Simulation summary

| Crystal | Space group | Theory | Remark | Debye mean of the sound speeds [km/s] | Highest sound speed in any direction [km/s] | Lowest sound speed in any direction [km/s] | Acoustic impedance of a polycrystal [MRayl] | Least lattice thermal conductivity at 300 K by Cahill's model [W/(m K)] |
|---|---|---|---|---|---|---|---|---|
| stannite Cu2HgSiTe4 | - | r2SCAN+rVV10 | - | 2.12 | 3.94 | 1.47 | 24.1 | 0.44 |
| Zn4Cr3Sb(P2O7)4 | P1 | r2SCAN+U | - | 3.21 | 8.20 | 1.68 | 22.8 | 1.11 |
| Pb2O3 (lead sesquioxide) | P2_1/c | r2SCAN+rVV10 | - | 2.19 | 4.03 | 1.63 | 37.2 | 0.65 |
| Hg2Ru2O7 | Fd-3m | r2SCAN+rVV10 | - | 3.42 | 5.92 | 2.80 | 51.9 | 1.09 |
| pyrite-type ZnSe2 | Pa-3 | r2SCAN+rVV10 | - | 2.60 | 4.65 | 1.88 | 26.2 | 0.63 |
| CsCl-type GdCd | - | r2SCAN | metallic, and in good metals electrons carry most of the heat | 1.88 | 3.66 | 1.19 | 27.7 | 0.41 |
| AgIn2AsSe2 | I-4m2 | r2SCAN+rVV10 | - | 1.88 | 3.89 | 1.33 | 20.9 | 0.41 |
| Na2AgSb | Cmcm | r2SCAN | - | 2.14 | 3.99 | 1.48 | 14.8 | 0.45 |
| Sr16Co7InNb8O48 | Fm-3m | r2SCAN+U | - | 4.80 | 7.64 | 4.18 | 44.5 | 1.34 |
| Hg3Te2Se | Imm2 | r2SCAN+rVV10 | metallic, and in good metals electrons carry most of the heat | 1.42 | 3.03 | 0.93 | 22.4 | 0.29 |
| InMo3Te3 | P63/m | r2SCAN+rVV10 | metallic, and in good metals electrons carry most of the heat | 1.94 | 5.21 | 1.40 | 23.7 | 0.43 |
| BaTl8 | I4/mmm | r2SCAN+rVV10 | metallic, and in good metals electrons carry most of the heat | 1.09 | 2.35 | 0.71 | 23.4 | 0.23 |
| Na12Co4NbO4(CO3)4(PO4)3 | P1 | r2SCAN+U | - | 2.96 | 6.64 | 1.41 | 17.7 | 1.01 |
| MgHgO2 | R-3m | r2SCAN+rVV10 | - | 1.25 | 7.42 | 0.37 | 34.7 | 0.73 |
| ordered AlSb0.25As0.75 | P-43m | r2SCAN+rVV10 | - | 3.57 | 6.02 | 2.67 | 22.1 | 0.73 |
| inverse spinel magnesium gallate | Imma | r2SCAN | - | 4.81 | 8.40 | 3.60 | 42.1 | 1.47 |